We ran rev-vdW-DF2 on *CH2NH2 → *CH2NH + *H on theta-CuAl2(001) (Al-terminated) (remark: not checked against measurements) and found that its ΔEr (each adsorbed species calculated separately) is -0.52 eV.

We ran RPBE//rev-vdW-DF2 on the reaction CHNH* → CH* + NH* on Si/Ti-terminated C54-TiSi2(131) (axes a < b < c) (remark: not checked against measurements) and found that its ΔEr (each adsorbed species calculated separately) is -0.93 eV.

We ran r2SCAN+rVV10//rev-vdW-DF2 on the reaction Ni(dmap)2* + O* → Ni(CH3N(CH3)CH2C(CH3)O)(dmap)* + OH* on Ni(111) (dmap: 1-dimethylamino-2-propoxide) (remark: this method puts whole depositions too far uphill) and found that its ΔEr (each adsorbed species calculated separately) is -0.10 eV.

When the reaction CHCCCCH* → CHCCC* + CH* on Mo(110) is calculated with r2SCAN+rVV10//rev-vdW-DF2 (remark: not checked against measurements), the ΔEr (each adsorbed species calculated separately) is -0.81 eV.

We ran rev-vdW-DF2 on the reaction Ir(EtCp)(chd)* → Ir(chd)* + (EtCp)* on Ir(211) (chd: 1,3-cyclohexadiene) (remark: this method puts whole depositions too far uphill) and found that its ΔEr (each adsorbed species calculated separately) is -1.40 eV.

When the reaction aniline → NHPh* + H* (by N-H scission) on clean Cu(110) (slab cell with a surface area of 1.08 nm²) is calculated with rev-vdW-DF2//r2SCAN+rVV10 (remark: not checked against measurements), the ΔEr for forming the adsorbed products from the non-interacting reactants, with the surface annealed is -0.96 eV.

We ran rev-vdW-DF2 on CH3CHC(ads) → CH2CHC(ads) + H(ads) on the Ru(0001) surface (remark: not checked against measurements) and found that its ΔEr (each adsorbed species calculated separately) is -0.19 eV.

We ran rev-vdW-DF2 on surface decomposition of SiH2I* to SiHI* + H* on the Si termination of tetragonal-phase MoSi2(112) (remark: not checked against measurements) and found that its ΔEr (each adsorbed species calculated separately) is -0.38 eV.

When the reaction O-H* + Hf(NEtMe)4 → O-Hf(NEtMe)3* + HNEtMe (Hf(NEtMe)4 = tetrakis(ethylmethylamido)hafnium) on methylated amorphous SiO2 with 2.8 Si-CH3/nm² and 1.4 OH/nm² (model of SiOCH) (slab cell with a surface area of 1.45 nm²) is calculated with optB88-vdW//r2SCAN+rVV10 (remark: not checked against measurements; one patch of a glass that a learned potential made; the slab may have a lower form), the E(adsorbed products) − E(separated reactants) is -2.77 eV, the energy of the separated products relative to the separated reactants is -1.60 eV, the energy of the separated products relative to the separated reactants, with surface annealing is -1.78 eV and the desorption energy of the gaseous by-product is 1.17 eV.

When decomposition of adsorbed AlH(CH3)2Cl to adsorbed AlH(CH3)Cl and adsorbed CH3 on Al/Ir-terminated IrAl(110) is calculated with r2SCAN+rVV10//rev-vdW-DF2 (remark: this method puts whole depositions too far uphill; a bond is so stretched that an adsorbate may be little more than its pieces), the ΔEr (each adsorbed species calculated separately) is -0.29 eV.

We ran RPBE//rev-vdW-DF2 on SiI2CH2CHCH2* dissociation to SiICH2CHCH2* + I* on Si-terminated PtSi(011) (cell axes ordered b < a < c) (remark: not checked against measurements) and found that its ΔEr (each adsorbed species calculated separately) is -0.48 eV.

When the reaction Ti(CH3CH(CH3)O)4(NH2)* → Ti(CH3CH(CH3)O)3(NH2)* + CH3CH(CH3)O* on N/Ti-terminated TiN(100) is calculated with RPBE//rev-vdW-DF2 (remark: this method puts whole depositions too far uphill), the ΔEr (each adsorbed species calculated separately) is -0.18 eV.

When the etch step *AgBr + *Br → AgBr2(g) (the Ag is an adatom, and takes Br from the terrace) on Ag(111) with its terrace covered by 3.5 Br per nm² (A = 1.15 nm² per surface cell) is calculated with RPBE//r2SCAN+rVV10 (remark: not checked against measurements; another form of the site takes a further ligand with no barrier; the open-shell product is less sure), the net reaction energy after product desorption is 1.45 eV.

When the decomposition SiF2I2* → SiF2I* + I* over Ni-terminated δ-Ni2Si(100), indexed with b < a < c is calculated with rev-vdW-DF2 (remark: not checked against measurements; a bond is so stretched that an adsorbate may be little more than its pieces), the ΔEr (each adsorbed species calculated separately) is -1.98 eV.

When the reaction Si-N + HCl → Si-Cl + H-N of one molecule with one Si-N bond in amorphous SiOCN with 11% H (modelled as Si40O40N18C10H14) (at one 1.74 Å bond picked as typical, with the attacked Si bonded to 3 O and 1 N, and the leaving N to 1 H and 2 Si at angles of 107° and 139° to the bond) is calculated with PBE0-D3(BJ) on r2SCAN+rVV10 geometries (remark: the same calculation in r2SCAN+rVV10 missed its lab check on reaction energies; the glass is a bond-switching model; the attacked bond doesn't fully break), the energy of reaction from the separated gas molecule and glass, negative when energetically favored is 0.76 eV.

We ran r2SCAN on r2SCAN+rVV10 geometries on the reaction Si-O + NH3 → Si-NH2 + H-O of one molecule with one Si-O bond in Al2SiO5 in non-crystalline form (one typical site, d(Si–O) = 1.57 Å, ∠Si–O–Al = 162°, attacked Si coordination 4 O, leaving O coordination 1 Si + 1 Al) (remark: the same calculation in r2SCAN+rVV10 missed its lab check on reaction energies; a learned potential made the glass; other bonds change too; the search is unsure in glasses with a metal; the attacked bond doesn't fully break) and found that its energy of reaction from the separated gas molecule and glass, negative when energetically favored is 1.18 eV.